Calculated properties

With MACE-MPA-0 (machine-learned potential), we obtain for PbSi9 [I-4m2, tetragonal] a formation energy of 0.13 eV/atom.
Calculations on Ag5FCl4 [I4/mmm, tetragonal] with rev-vdW-DF2 (remark: doubtful: it includes the strain energy of another functional's geometry) yield a formation energy of -0.60 eV/atom.
Calculations on Sr2ScNbO6 [P4/mmm, tetragonal] with DFT (PBEsol) yield a formation energy of -3.16 eV/atom.
Calculations on Hf3VO8 [Cmmm, orthorhombic] with DFT (PBE) (remark: doubtful: it includes the strain energy of another functional's geometry) yield a formation energy of -3.11 eV/atom.
With RPBE, we obtain for Cu2SnBi [P-6m2, hexagonal] a formation energy of 0.05 eV/atom.
Calculations on TiPbCSn [P3m1, trigonal] with DFT (PBE) yield a formation energy of 0.80 eV/atom.
Calculations on TiNbCGe [R3m, rhombohedral] with DFT (PBE) (remark: doubtful: it includes the strain energy of another functional's geometry) yield a formation energy of -0.63 eV/atom.
Calculations on SnHf2SiO8 [Imm2, orthorhombic] with DFT (PBE) (remark: doubtful: it includes the strain energy of another functional's geometry) yield a formation energy of -2.64 eV/atom.
Calculations on AlGa5N6 [Cm] with MACE-MPA-0 (machine-learned potential) yield a formation energy of -0.69 eV/atom.
Calculations on V3WS4Se4 [P-6m2] with MACE-MPA-0 (machine-learned potential) (remark: doubtful: it includes the strain energy of another functional's geometry) yield a formation energy of -0.74 eV/atom.
Calculations on Co3NiSi8 [Cmmm, orthorhombic] with RPBE (remark: doubtful: it includes the strain energy of another functional's geometry) yield a formation energy of -0.37 eV/atom.
With LAK, we obtain for PtPdSnSi [Pmc21] (remark: doubtful: it includes the strain energy of another functional's geometry) a formation energy of -0.34 eV/atom.